amorphous InGaZnO4 quenched at 270 K/ps, O atom (bonded to 2 In and 1 Ga; 3.42 Å from the defect) at an O vacancy (charge 0; the missing O was bonded to 1 In, 1 Ga and 1 Zn; nearest metals Ga at 1.6 Å, In at 2.4 Å, Zn at 2.5 Å, Zn at 2.8 Å and In at 3.0 Å) by LAK on r2SCAN geometries (remark: such values missed their lab check; a learned potential made the glass; it may ionize in a larger cell) -> ¹⁷O C_Q 5.04 MHz